Calculated properties

Crystal & System & Method & Remark & Stable charge state q for any E$_F$ in the a-HfO$_2$ gap [e] \\
\hline
V_O–2F complex near the interface of a-HfO$_2$ on a-SiO$_2$ & distance from interface 1 into the amorphous HfO$_2$: 1.2 Å & DFT-r2SCAN & one site in one model; shallow levels aren't counted; includes a wider rearrangement of the stack & 0.00 \\